First-principles data

orthorhombic ScAuO<sub>3</sub> [Cmmm] was studied in r²SCAN, where its conduction-band effective mass equals 3.92 m0.
trigonal Ga<sub>5</sub>BN<sub>6</sub> [P3m1] was studied in HSE06 (remark: doubtful: it includes the strain energy of another functional's geometry), where its formation energy from the elements equals -0.46 eV/atom.
cubic Nb<sub>2</sub>TaMo [Fm-3m] was studied in SevenNet-0 (machine-learned potential), where its lowest optical phonon frequency at Γ (imaginary shown as negative) equals 75.04 1/cm.
Within r2SCAN-L, tetragonal Mg<sub>3</sub>Pt<sub>2</sub>Au [P4/mmm] ((110) biaxial strain, ε<sub>∥</sub> = +1.5%, ε<sub>⊥</sub> = 0) is found to have a DOS near E<sub>F</sub> (about ±0.2 eV) of 0.269 states/eV per atom, a strain-induced change in total energy of 5.158 meV per atom and a mean biaxial stress (tension positive) of 3.461 GPa.